DFT results

Calculations on a Zn atom (with a share of the trapped electrons; neighbours O at 1.99, 1.99 and 2.19 Å; nearest metal In at 2.55 Å; 1.61 Å from the defect) at an O vacancy holding one H (charge -1; as H on metal; the missing O was bonded to 3 In and 1 Zn; nearest metals Zn at 1.6 Å, In at 1.9 Å, In at 2.4 Å, In at 2.4 Å and Ga at 3.5 Å) in InGaZnO₄ (amorphous) with LAK ΔSCF on r²SCAN geometries (remark: not checked against measurements; a learned potential made the glass; metals trap two of the electrons, and in HSE06 such forms are almost never as stable as charge +1; without the cell's charged background, about 0.2 eV higher per unit of positive charge) yield a core-level Zn 2p binding-energy shift (relative to its element's mean in the defect-free film) of 0.32 eV. With harmonic transition-state theory on r²SCAN+rVV10//rev-vdW-DF2, we obtain for the reaction CH3CH(CH3)CH3* → CH3C(CH3)CH3* + H* on Al-terminated RuAl(100) (remark: the same calculation in rev-vdW-DF2 missed its lab check on barriers) a log10 of the forward rate constant in s⁻¹ (200 °C) of -3.7, a log10 of the forward rate constant in s⁻¹ (300 °C) of -1.0, a log10 of the forward rate constant in s⁻¹ (400 °C) of 0.9, a log10 of the backward rate constant in s⁻¹ (300 °C, per site at unit coverages) of 2.5 and a log10 of the reaction probability per collision from the gas (300 °C) of -13.0. Calculations on dissociative electron ionisation of an isolated CHFI₂ molecule into CHFI⁺, atomic iodine and 2 outgoing electrons with ωB97M-V//ωB97X-D3(BJ) yield a thermochemical threshold energy at 0 K of 10.10 eV. Calculations on NH₃ on Mo(110) at an initial Cp coverage of 2.3 nm⁻² (in-plane cell area 1.75 nm²) with rev-vdW-DF2 yield a shortest bond from adsorbate N to surface Mo of 2.31 Å and a longest N-H bond length within the adsorbate of 1.03 Å. Calculations on a substitutional Nb dopant in cubic diamond (carbon) (charge state +1, off-center Nb, free-carrier scattering neglected, defect concentration 1×10²⁰ cm⁻³, 300 K, RTA) with HSE06 (partly with r²SCAN force constants) + T-matrix and Boltzmann transport (remark: the same calculation in r2SCAN missed its lab check on dopants that give free carriers; from a small supercell, whose images affect the defect strongly) yield a phonon frequency (below which 50% of the heat is carried) of 5.0 THz and a phonon mean free path (below which 50% of the heat is carried) of 590 nm. Calculations on water-induced Si–C bond rupture in a low-κ organosilicate modeled as a SiF₃-CH₃ cluster in aqueous solution (associative pathway in pure water, 2 extra explicit H2O) with ωB97M-V/SMD//B3LYP-D4 (remark: this method missed its lab check) yield an electronic energy of the reactant complex relative to the separated reactants of -14.9 kJ/mol, an electronic energy of the first transition state relative to the separated reactants (Si-O forms) of -13.4 kJ/mol, an electronic energy of the first intermediate relative to the separated reactants (adduct) of -22.2 kJ/mol, an electronic energy of the second transition state relative to the separated reactants (H transfer) of -5.1 kJ/mol, an electronic energy of the second intermediate relative to the separated reactants (adduct) of -11.6 kJ/mol and an electronic energy of the third transition state relative to the separated reactants (Si-C breaks and 2 H transfers) of 104.1 kJ/mol. Calculations on vacancy-compensated Mn-doped HfO₂ in the antipolar Pbca structure, 6.25% Mn on cation sites, 3.12% V_O on O sites (σ = 0, single SQS configuration, Hf₃₀Mn₂O₆₂) with LDA (remark: not checked against measurements) yield a theoretical band gap (counting any defect levels) of 1.05 eV. Calculations on the reaction Ru(tmm)* + O* → Ru(CH2C(CH)CH2)* + OH* on Ru(10-11) (tmm: trimethylenemethane) with harmonic transition-state theory on RPBE//rev-vdW-DF2 yield a log10 of the forward rate constant in s⁻¹ (200 °C, per site at unit coverages) of -1.9, a log10 of the forward rate constant in s⁻¹ (300 °C, per site at unit coverages) of 0.7, a log10 of the forward rate constant in s⁻¹ (400 °C, per site at unit coverages) of 2.5 and a log10 of the backward rate constant in s⁻¹ (300 °C, per site at unit coverages) of 4.3. With r²SCAN, we obtain for a vacancy of Sn next to interstitial H in rutile SnO2 (P42/mnm) (charge -3, C1 but nearly Cs symmetry, local vibrational mode: the 3rd highest of 3 found about its light atoms, mostly of atoms other than the defect's H, in a phonon gap) (remark: its lab check passed, but had no case like this; further local modes may be missing) a harmonic wavenumber of 419 cm-1 and a harmonic wavenumber (D in place of the defect's H) of 413 cm-1. Calculations on Ni_Al at the Σ7 (321)[1̄11] STGB in CsCl-type NiAl (1.09 solutes per nm² of boundary) with GGA-PBEsol (remark: not checked against measurements) yield a segregation energy from the same sort of site in bulk NiAl (negative if bound) (most stable site) of -0.50 eV. Calculations on the gas-phase reaction Si2H6 → SiH4 + SiH2 with RPBE//PBE0-D3(BJ) (remark: the same calculation in ωB97M-V missed its lab check) yield a reaction enthalpy at 298 K of 217.3 kJ/mol. With r²SCAN on HSE06 geometries, we obtain for a Sn substitutional on Ti in anatase titania (charge +1, spin 1/2, about C2v symmetry, nucleus: O with 3 Ti at 1.92 to 1.99 Å, 2.71 Å from the atom with the most spin, mean of 4 alike) a net spin on the atom (in its Voronoi cell) of 0.055 electrons.